First-principles data

formula, theory, result
"P for Ge in plane 2 (site 1, with 4 Ge as neighbours) at a contact of amorphous Ni0.50Ge0.50 on Ge, sample 3", HSE06 + SOC, segregation energy relative to the bulk -0.86 eV; electron Schottky barrier shift Δφ_Bn -0.378 eV
"sample 3 of the interface between amorphous Ti₀.₅₀(Si,Ge)0.50 and the underlying Si₀.₅Ge₀.₅ with Al-for-Ge substitution in the film (site 13, adjacent to 8 Ti and 1 Si)", "HSE06 (VASP, unrelaxed, k points: 2)", segregation energy relative to the bulk -0.12 eV; electron Schottky barrier shift Δφ_Bn 0.003 eV
germanium contacted by amorphous Ti₀.₅₀Ge₀.₅₀ (sample 2) with As in place of Ge at site 1 of plane 3 (4 neighboring Ge atoms), "HSE06 (VASP, unrelaxed, k points: 4)", segregation energy relative to the bulk -0.65 eV; electron Schottky barrier shift Δφ_Bn -0.511 eV
"P for Si in plane 2 (site 1, with 3 Ge and 1 Si as neighbours) at a contact of amorphous Ni0.50(Si,Ge)0.50 on Si0.5Ge0.5, sample 4", "r2SCAN (our DFT code, unrelaxed, cells: 2, k points: 3)", segregation energy relative to the bulk -1.06 eV; electron Schottky barrier shift Δφ_Bn -0.330 eV
substitutional As on Si site 13 (6 Ti and 2 Si neighbors) in the film of the amorphous Ti₀.₅₀Si₀.₅₀/Si contact (sample 6), "r2SCAN (VASP, unrelaxed, k points: 2)", segregation energy relative to the bulk -0.69 eV; electron Schottky barrier shift Δφ_Bn 0.001 eV
P_Si defect coordinated to 1 Ti and 4 Si at site 2 in plane 2 of Si/a-Ti₀.₅₀Si₀.₅₀ junction sample 26, HSE06 + SOC, segregation energy relative to the bulk -0.55 eV; electron Schottky barrier shift Δφ_Bn -0.110 eV
"B substituting for Si in plane 3 (site 1, 4 Si neighbors) at the a-Ti₀.₅₀Si₀.₅₀/Si interface, wide sample 1", HSE06 + SOC, segregation energy relative to the bulk -1.14 eV; electron Schottky barrier shift Δφ_Bn 0.194 eV
"Sb for Si in plane 1 (site 3, with 4 Ti and 2 Si as neighbours) at a contact of amorphous Ti0.50Si0.50 on Si, sample 7", "r2SCAN (VASP, unrelaxed)", segregation energy relative to the bulk -1.25 eV; electron Schottky barrier shift Δφ_Bn -0.092 eV
silicon contacted by amorphous Ti₀.₅₀Si₀.₅₀ (sample 2) with Al in place of Si at site 1 of plane 3 (4 neighboring Si atoms), HSE06 + SOC, segregation energy relative to the bulk -1.35 eV; electron Schottky barrier shift Δφ_Bn 0.280 eV
Sn_Si defect coordinated to 3 Ti and 3 Si at site 1 in plane 1 of Si/a-Ti₀.₅₀Si₀.₅₀ junction sample 11, HSE06 + SOC, segregation energy relative to the bulk -0.42 eV; electron Schottky barrier shift Δφ_Bn 0.011 eV
"sample 6 of the contact of amorphous Ti₀.₅₀(Si,Ge)0.50 on Si₀.₅Ge₀.₅ with Ge replaced by Sb at plane 4, site 3 (1 Ge and 3 Si neighbours)", "HSE06 (VASP, unrelaxed, spin orbit: False)", segregation energy relative to the bulk -0.49 eV; electron Schottky barrier shift Δφ_Bn -0.773 eV
P_Si defect coordinated to 4 Co and 2 Si at site 3 in plane 1 of Si/a-Co₀.₅₀Si₀.₅₀ junction sample 1, HSE06 + SOC, segregation energy relative to the bulk -0.9 eV; electron Schottky barrier shift Δφ_Bn -0.08 eV
substitutional S on Si site 1 (4 Ti and 1 Si neighbors) in the film of the amorphous Ti₀.₅₀Si₀.₅₀/Si contact (sample 1), "r2SCAN (VASP, relaxed)", segregation energy relative to the bulk -2.65 eV; electron Schottky barrier shift Δφ_Bn 0.085 eV; excess volume introduced by the dopant -1.75 Å3
Se_Si defect with 3 Ti and 2 Si in its coordination shell at site 5 in plane 1 of the Si/a-Ti₀.₅₀Si₀.₅₀ junction (wide sample 4), HSE06 + SOC, segregation energy relative to the bulk -2.12 eV; electron Schottky barrier shift Δφ_Bn -0.028 eV
"boron in place of silicon on the film side of the interface between amorphous Ti₀.₅₀(Si,Ge)0.50 and the underlying Si₀.₅Ge₀.₅ (site 8, surrounded by 6 Ti and 2 Si, sample 4)", HSE06 + SOC, segregation energy relative to the bulk -0.31 eV; electron Schottky barrier shift Δφ_Bn -0.03 eV
"Si₀.₅Ge₀.₅ contacted by an amorphous Ti₀.₆₂(Si,Ge)0.38 film incorporating arsenic on silicon site 4 (adjacent to 5 Ti, 1 Ge and 2 Si, sample 2)", HSE06 + SOC, segregation energy relative to the bulk -1.70 eV; electron Schottky barrier shift Δφ_Bn -0.079 eV
"substitutional phosphorus impurity at the a-Ti₀.₅₀(Si,Ge)0.50-on-Si₀.₅Ge₀.₅ contact (sample 7, atomic plane 3, Si site 1, first shell of 3 Ge and 1 Si)", HSE06 + SOC, segregation energy relative to the bulk -0.7 eV; electron Schottky barrier shift Δφ_Bn -0.950 eV
silicon contacted by amorphous Pt₀.₅₀Si₀.₅₀ (sample 3) with As in place of Si at site 1 of plane 4 (4 neighboring Si atoms), "r2SCAN (VASP, relaxed, cells: 2, spin orbit: False)", segregation energy relative to the bulk -0.86 eV; electron Schottky barrier shift Δφ_Bn -0.961 eV; excess volume introduced by the dopant 2.95 Å3
"sample 10 of the contact of amorphous Ti₀.₅₀(Si,Ge)0.50 on Si₀.₅Ge₀.₅ with Ge replaced by In at plane 5, site 3 (2 Ge and 2 Si neighbours)", HSE06 + SOC, segregation energy relative to the bulk -0.51 eV; electron Schottky barrier shift Δφ_Bn 0.777 eV
Ga_Si defect with 2 Ti and 3 Si in its coordination shell at site 5 in plane 1 of the Si/a-Ti₀.₅₀Si₀.₅₀ junction (wide sample 9), "r2SCAN (VASP, unrelaxed, k points: 3)", segregation energy relative to the bulk -1.06 eV; electron Schottky barrier shift Δφ_Bn 0.062 eV
silicon contacted by amorphous Ni₀.₅₀Si₀.₅₀ (sample 3) with B in place of Si at site 1 of plane 1 (4 neighboring Si atoms), "r2SCAN (our DFT code, unrelaxed, k points: 3)", segregation energy relative to the bulk -0.11 eV; electron Schottky barrier shift Δφ_Bn 0.166 eV
As_Si defect coordinated to 2 Mo and 3 Si at site 2 in plane 1 of Si/a-Mo₀.₃₃Si₀.₆₇ junction sample 1, "r2SCAN (VASP, unrelaxed, k points: 2)", segregation energy relative to the bulk -0.31 eV; electron Schottky barrier shift Δφ_Bn -0.102 eV
silicon contacted by amorphous Mo₀.₃₃Si₀.₆₇ (sample 2) with Sn in place of Si at site 1 of plane 3 (4 neighboring Si atoms), "r2SCAN (VASP, unrelaxed, k points: 4, spin orbit: False)", segregation energy relative to the bulk 0.14 eV; electron Schottky barrier shift Δφ_Bn -0.01 eV
silicon contacted by amorphous Pt₀.₅₀Si₀.₅₀ (sample 1) with Se in place of Si at site 1 of plane 1 (4 neighboring Si atoms), HSE06 + SOC, segregation energy relative to the bulk -1.68 eV; electron Schottky barrier shift Δφ_Bn -0.558 eV